DFT results

According to r2SCAN-D4/SMD//B3LYP-D4, the aqueous cleavage of the Ge-Si bond of Ge(SiH3)(OH)2-SiH3 (a cluster model of SiGe) by F⁻ (6 further explicit waters, etchant at 1 mol/L, direct path with no adduct) (remark: this method missed its lab check; the change with temperature is unreliable; ωB97M-V's barriers for Ge and SiGe are far above those from measured etch rates) has a decadic logarithm of the Eyring–Polanyi rate per bond in s⁻¹ at 80 °C with etchant at 1 mol dm⁻³ of -6.5.